{"compound": "Ge2Sb2S5", "space_group": "P-3m1", "system": "(11-21) facet, half a layer of S termination above Sb, S and Ge", "method": "r2SCAN+rVV10", "workfunction [eV]": 4.79}
{"compound": "LiLaBi2", "space_group": "P4/nmm", "system": "(102) facet, LiLaBi termination above Bi", "method": "r2SCAN+rVV10", "workfunction [eV]": 3.62}
{"compound": "MgIr3Si7", "space_group": "R-3c", "system": "(10-11) facet, IrSi termination above Mg", "method": "DFT-r2SCAN", "workfunction [eV]": 4.43}
{"compound": "DyNiSb2", "space_group": "P4/nmm", "system": "(101) facet, Sb termination above NiSb", "method": "DFT-r2SCAN", "workfunction [eV]": 4.55}
{"compound": "NiPt4", "space_group": "I4/m", "system": "(110) surface, ending in half a plane of Ni over Pt", "method": "DFT-r2SCAN", "workfunction [eV]": 5.02}
{"compound": "Ba3Al5", "space_group": "P63/mmc", "system": "(10-10) facet, half a layer of Ba termination above 2 Al", "method": "DFT-r2SCAN", "workfunction [eV]": 2.51}
{"compound": "51R-SiC", "space_group": "R3m", "system": "(01-12) facet, C (out of Si3C3) termination above SiC (out of Si5C5), Si2C2 (out of Si3C3), half a layer of Si2C2 and Si2C2", "method": "DFT-r2SCAN", "workfunction [eV]": 4.91, "expt.": "SiC (phase not stated): work function 3.5 eV (effective Richardson value, thermionic emission)"}
{"compound": "MgFeIr4Ga2", "space_group": "P4/mmm", "system": "(101) facet, MgFe termination above 2 Ir", "method": "DFT-r2SCAN", "workfunction [eV]": 3.77}
{"compound": "La3Pd5Si", "space_group": "Imma", "system": "(011) facet, half a layer of Pd termination above LaPd2", "method": "DFT-r2SCAN", "workfunction [eV]": 3.49}
{"compound": "β-tungsten oxide (W10O29)", "system": "(10-1) facet, O termination above O, O, WO, O, O, WO, O, W, O, WO, WO and 2 O", "method": "DFT-r2SCAN", "workfunction [eV]": 4.89}
{"compound": "InTi4N3", "space_group": "P63/mmc", "system": "(0001) facet, half a layer of In termination above Ti", "method": "DFT-r2SCAN", "workfunction [eV]": 4.48}
{"compound": "LaRh5Si2", "space_group": "Immm", "system": "(103) facet, Si termination above 2 Rh", "method": "DFT-r2SCAN", "workfunction [eV]": 4.27}
{"compound": "Hägg carbide (Fe5C2)", "system": "(100) facet, half a layer of Fe termination above Fe and C", "method": "DFT-r2SCAN", "workfunction [eV]": 4.22}
{"compound": "Nb3S5", "space_group": "P1", "system": "(10-1) facet, Nb termination above 5 S", "method": "DFT-r2SCAN", "workfunction [eV]": 4.52}
{"compound": "Cu3AsSeS3", "space_group": "Cm", "system": "(001) surface, ending in half a plane of SeS over 2 Cu", "method": "DFT-r2SCAN", "workfunction [eV]": 5.54}
{"compound": "BaPtCd2", "space_group": "Cmcm", "system": "(001) facet, Cd termination above BaPt", "method": "DFT-r2SCAN", "workfunction [eV]": 3.51}